compound, symmetry, functional, remark, result, lab value
Sc4TiN4, I4/m, PET-OMat-S (machine-learned potential), -, "elastic stiffness constant C44 109.5 GPa; ν (Hill average) 0.215; speed of sound (longitudinal, polycrystalline) 8.684 km/s; aggregate shear-wave velocity VS 5.234 km/s; θD^el 743.1 K", -
MgHfZn2, Fm-3m, GGA-PBEsol, -, "elastic stiffness constant C44 70.71 GPa; ν (Hill average) 0.262; speed of sound (longitudinal, polycrystalline) 4.458 km/s; aggregate shear-wave velocity VS 2.531 km/s; θD^el 326.8 K", -
Co7Pd2Ni, P3m1, EAM (force field), -, elastic stiffness constant C44 52.45 GPa; ν (Hill average) 0.352, -
RbK5AsBi, P-6m2, MACE-MPA-0 (machine-learned potential), -, "elastic stiffness constant C44 4.60 GPa; highest zone-center phonon frequency of the computed cell 132.1 cm^-1; K6AsBi–Rb6AsBi mixing energy (P-6m2 endmembers as reference) 19.86 meV atom⁻¹; ν (Hill average) 0.315; speed of sound (longitudinal, polycrystalline) 2.585 km/s; aggregate shear-wave velocity VS 1.343 km/s", -
Cr4Al5, I4/mmm, r²SCAN, doubtful, "elastic stiffness constant C44 109.2 GPa; highest zone-center phonon frequency of the computed cell 340.1 cm^-1; ν (Hill average) 0.131; speed of sound (longitudinal, polycrystalline) 6.433 km/s; aggregate shear-wave velocity VS 4.193 km/s; θD^el 559.8 K", -
Hf5MoN6, P-62m, PET-OMat-S (machine-learned potential), -, "elastic stiffness constant C44 118.6 GPa; ν (Hill average) 0.265; speed of sound (longitudinal, polycrystalline) 5.908 km/s; aggregate shear-wave velocity VS 3.339 km/s; θD^el 491.6 K", -
In4AsSb3, I-42m, GGA-PBEsol, -, "elastic stiffness constant C44 28.28 GPa; ν (Hill average) 0.296; estimated Vickers hardness (empirical correlation) 3.252 GPa; speed of sound (longitudinal, polycrystalline) 3.621 km/s; aggregate shear-wave velocity VS 1.950 km/s; θD^el 202.1 K", -
La4HfAs5, I4, PET-OMat-S (machine-learned potential), -, "elastic stiffness constant C44 25.93 GPa; ν (Hill average) 0.259; speed of sound (longitudinal, polycrystalline) 4.167 km/s; aggregate shear-wave velocity VS 2.376 km/s; θD^el 260.7 K", -
Mg2Sc2Cu, I4/mmm, PET-OMAD-S (machine-learned potential), -, "elastic stiffness constant C44 47.84 GPa; ν (Hill average) 0.245; speed of sound (longitudinal, polycrystalline) 5.465 km/s; aggregate shear-wave velocity VS 3.175 km/s; θD^el 384.6 K", -
Fr2ThI6, P-3m1, PET-MAD-S 1.6 (machine-learned potential), -, "elastic stiffness constant C44 2.72 GPa; ν (Hill average) 0.263; speed of sound (longitudinal, polycrystalline) 1.453 km/s; aggregate shear-wave velocity VS 0.824 km/s; θD^el 73.25 K", -
Fe2CoPtNi2, P4mm, MACE-MPA-0 (machine-learned potential), -, "elastic stiffness constant C44 106.0 GPa; ν (Hill average) 0.329; speed of sound (longitudinal, polycrystalline) 5.116 km/s; aggregate shear-wave velocity VS 2.583 km/s; θD^el 374.3 K", -
ZrCo4P2, P42/mnm, PET-OMat-S (machine-learned potential), -, "elastic stiffness constant C44 118.4 GPa; ν (Hill average) 0.285; speed of sound (longitudinal, polycrystalline) 6.759 km/s; aggregate shear-wave velocity VS 3.706 km/s; θD^el 537.5 K", -
CrMo2C2, C2/m, MACE-MPA-0 (machine-learned potential), -, "elastic stiffness constant C44 98.76 GPa; ν (Hill average) 0.309; speed of sound (longitudinal, polycrystalline) 6.517 km/s; aggregate shear-wave velocity VS 3.426 km/s; θD^el 515.6 K", -
chalcopyrite silver aluminum disulfide, -, GGA-PBEsol, -, "elastic stiffness constant C44 25.50 GPa; ν (Hill average) 0.371; speed of sound (longitudinal, polycrystalline) 5.073 km/s; aggregate shear-wave velocity VS 2.299 km/s; θD^el 281.2 K", -
half-Heusler TiIrAs, F-43m, GGA-PBEsol, -, "elastic stiffness constant C44 81.65 GPa; ν (Hill average) 0.341; speed of sound (longitudinal, polycrystalline) 5.163 km/s; aggregate shear-wave velocity VS 2.536 km/s; θD^el 330.4 K", -
SmRh, Pm-3m, GGA-PBEsol, -, "elastic stiffness constant C44 20.50 GPa; highest spin magnetic moment among all atomic sites 5.434 μ_B; ν (Hill average) 0.429; speed of sound (longitudinal, polycrystalline) 3.307 km/s; aggregate shear-wave velocity VS 1.163 km/s; θD^el 145.1 K", -
Ir8In, I4/mmm, MACE-MPA-0 (machine-learned potential), -, "elastic stiffness constant C44 170.1 GPa; ν (Hill average) 0.307; speed of sound (longitudinal, polycrystalline) 5.069 km/s; aggregate shear-wave velocity VS 2.673 km/s; θD^el 361.6 K", -
CrCoPt2, I4/mmm, SevenNet-0 (machine-learned potential), not the ground state, "elastic stiffness constant C44 77.37 GPa; ν (Hill average) 0.349; speed of sound (longitudinal, polycrystalline) 4.186 km/s; aggregate shear-wave velocity VS 2.013 km/s; θD^el 281.3 K", -
Zr2SiGeO8, I-4m2, GGA-PBEsol, -, "elastic stiffness constant C44 91.31 GPa; ν (Hill average) 0.310; speed of sound (longitudinal, polycrystalline) 8.172 km/s; aggregate shear-wave velocity VS 4.285 km/s; θD^el 635.1 K", -
InAlB4N6, P3m1, MACE-MPA-0 (machine-learned potential), -, elastic stiffness constant C44 104.6 GPa; ν (Hill average) 0.274, -
Ca2Pd3Ag, R-3m, PET-OMat-S (machine-learned potential), -, elastic stiffness constant C44 29.55 GPa; ν (Hill average) 0.317, -
BaSrPdGa, R3m, GGA-PBEsol, -, elastic stiffness constant C44 1.61 GPa, -
HfNi2As2, P-3m1, MACE-MPA-0 (machine-learned potential), -, elastic stiffness constant C44 10.57 GPa; ν (Hill average) 0.404, -
WO3, P4/nmm, r²SCAN, -, "elastic stiffness constant C44 62.08 GPa; ν (Hill average) 0.262; speed of sound (longitudinal, polycrystalline) 6.714 km/s; aggregate shear-wave velocity VS 3.813 km/s; θD^el 523.5 K", "WO3 (phase not stated): Debye temperature = 380 K (1 to 55 K, calorimetric, heat capacity)"